crystal & case & functional & remark & equilibrium charge state for E$_{F}$ = E$_{VBM}$ of 4H-SiC [e] & q(E$_{F}$ = E$_{C}$), 4H-SiC [e] \\
\hline
interstitial oxygen close to the interface of SiO$_{2}$ with the (1$\bar{1}$00) face of 4H-SiC & 0.1 Å from interface 2 on the a-SiO$_{2}$ side, q = +2: 1 C + 2 Si neighbours, q = -2: 2 Si neighbours & TASK & one site in one model; shallow levels aren't counted; its rebonding leaves an atom further out short of a bond; its depth differs with its charge & 1 & -2 \\